{"compound": "V_O–H complex near the interface of Al2O3 with As-terminated GaAs(001)", "system": "a-Al2O3, 1.8 Å from interface 1 = upper As-terminated GaAs(001) surface in contact with Al2O3", "method": "HSE06", "remark": "one site in one model; one charge is only metastable; its depth differs with its charge; this method missed its lab check", "energy of the 0/-1 transition level relative to the valence-band edge of GaAs [eV]": -0.33}
{"compound": "an As dangling bond (backed by three Ga) with added H near the interface of HfO2 on GaAs(110)", "system": "1.1 Å into the GaAs from interface 2, the lower (110) face of GaAs against HfO2", "method": "HISS", "remark": "one site in one model; one charge is only metastable; a lower structure may be missing; a nearby site is lower; a lower state of another sort isn't counted; includes a wider rearrangement of the stack; its depth differs with its charge; the same calculation in HSE06 missed its lab check", "energy of the 0/-2 transition level relative to the valence-band edge of GaAs [eV]": 1.74}